First-principles data

Q: What does r2SCAN give for tetragonal BRu₂SrZn₂ (#123)?
A: The mean Bader basin volume (Sr) is 18.1 Å³, the mean Bader basin volume (Ru) is 18.7 Å³, the mean Bader basin volume (Zn) is 17.4 Å³ and the mean Bader basin volume (B) is 9.8 Å³.

Q: What does r2SCAN give for monoclinic Au₅Ge₂Sb₂ (#12)?
A: The field gradient Vzz (Ge) is 3.77 ×10²¹ V/m², the field gradient's asymmetry (Ge) is 0.90, the quadrupole coupling size (Ge) is 17.9 MHz, the highest NQR line (Ge) is 2.77 MHz, the field gradient Vzz (Sb) is 9.48 ×10²¹ V/m² and the field gradient's asymmetry (Sb) is 0.46.